Simulation summary

## Y3O4Br in Cmcm, O vacancy, site 4c at 0 0.57 0.25
DD-RSH-CAM results
(−/2−) level relative to the valence band maximum: 7.02 eV
(−/2−) level's depth below the conduction band minimum: 0.17 eV

## (100)-oriented SiO2 surface in C2/c, SiO termination above O, from the bulk band edges
r2SCAN meta-GGA results
IP: 10.00 eV
measured: SiO2 (amorphous): ionisation energy = 9.4 eV

## monoclinic NaSbS2 in C2/c
r2SCAN with HSE06 band edges results
p-type doping limit above the VBM: -0.26 eV
n-type doping limit below the CBM: 0.55 eV

## Sr6SeS5 in C2/m, substitutional Nd on the Sr site (Nd(Sr)), Wyckoff position 4i (0.25, 0, 0.75), at the chemical potential limit that most favours the defect
r2SCAN+rVV10 with HSE06 band edges results
remark: further charges may be stable
defect formation energy with E_F halfway between the VBM and CBM: -0.91 eV

## TlHg2PuBr8 in P-1
r2SCAN+rVV10 results
single-layer electron affinity: 4.72 eV
single-layer total magnetization: 5 μB per formula unit
layer thickness z_max − z_min from atomic coordinates: 4.37 Å
interlayer distance in the bulk crystal: 6.24 Å
shortest interatomic distance between layers: 3.14 Å

## (100)-oriented Th3P4-type La3Se4 surface, a half-occupied layer of La termination above 2 Se
r2SCAN+rVV10 results
surface energy per unit area: 0.91 J/m2

## LuBiO4 in C2/c, (021) surface, ending in half a plane of O over half a plane of O and O
r2SCAN meta-GGA results
surface energy per unit area: 0.90 J/m2

## Cu8SiSe6 in Pmn21
r2SCAN with HSE06 band edges results
remark: By its imaginary polar vibration the perfect crystal would distort at 0 K, and these numbers are for the undistorted form
n-type doping limit below the CBM: 0.78 eV

## InRhF6 in C2/m
r2SCAN+rVV10 results
layer thickness z_max − z_min from atomic coordinates: 2.57 Å
interlayer distance in the bulk crystal: 4.04 Å
shortest interatomic distance between layers: 2.77 Å

## CuIn3P2Te2 in P-4m2, Cu-on-In antisite defect (Cu(In)), 1d site at (0, 0, 0.5)
HSE06 hybrid DFT results
remark: further charges may be stable
(0/−) level relative to the valence band maximum: 0.04 eV
(0/−) level's depth below the conduction band minimum: 0.76 eV
(−/2−) level relative to the valence band maximum: 0.17 eV
(−/2−) level's depth below the conduction band minimum: 0.63 eV

## (100)-oriented BaLu2O4 surface in Pnma, a half-occupied layer of Ba termination above O, from the bulk band edges
HSE06 hybrid DFT results
IP: 3.78 eV

## (110)-oriented Y12Ni6Pb surface in Im-3, Pb termination above YNi
r2SCAN meta-GGA results
work function: 3.80 eV

## Sr3O(CO4) in I4/mcm, substitutional Na on the Sr site (Na(Sr)), Wyck. 8h, x/a = 0.18, y/b = 0.68, z/c = 0
r2SCAN with HSE06 band edges results
remark: further charges may be stable
(+/−) level relative to the valence band maximum: 0.97 eV
(+/−) level's depth below the conduction band minimum: 5.61 eV

## NASICON-type RbZr2(PO4)3, substitutional Er on the Zr site (Er(Zr)), at the allowed chemical potentials that minimize its formation energy
r2SCAN with HSE06 band edges results
remark: further charges may be stable
defect formation energy with E_F halfway between the VBM and CBM: 0.15 eV

## BaPdTeO6 in P312, Te-on-Pd antisite defect (Te(Pd))
r2SCAN with HSE06 band edges results
remark: further charges may be stable
(2+/0) level relative to the valence band maximum: 2.27 eV
(2+/0) level's depth below the conduction band minimum: 1.05 eV

## In0.233Ca0.767Te in Fm-3m, random alloy
r2SCAN+rVV10 results
mixing enthalpy ΔH_mix: 52.1 meV/atom
solid-solution interaction parameter W: 0.582 eV per shared site
ρ: 4.85 g cm⁻³
relative volume deviation from Vegard's law: 1.0 %